monoclinic (P21/c) ZrO2 with Ti on 6.25% of the cation sites, clamped to the polar phase's (111) plane at 0% biaxial strain, in its own lowest orientation, one quasi-random Zr30Ti2O64 cell; r2SCAN+rVV10 (remark: the monoclinic phase is strongly distorted); mean Born effective charge of Ti: 5.29 e; mean Born effective charge of Zr: 5.38 e; mean Born effective charge of O: -2.69 e
polar orthorhombic HfO2 with Ti substituting for 6.25% of the cations, (001) film, 0% biaxial strain, one Hf30Ti2O64 SQS; r2SCAN+rVV10; mean Born effective charge of Ti: 5.19 e; mean Born effective charge of Hf: 5.23 e; mean Born effective charge of O: -2.61 e